DFT results

According to r²SCAN, W diffusion along the coincidence interface of Ru(0001) with bcc Ta(110) (6:5 lattice match, 19.5° rotation, strains of 0.2% and -1.8% in Ta) (remark: this method missed its lab check; an idealized interface; metastable, as the host can rebuild around the defect) has an energy of the pair of substitutional W and a vacancy on Ru sites above the most stable state of W there of 1.82 eV.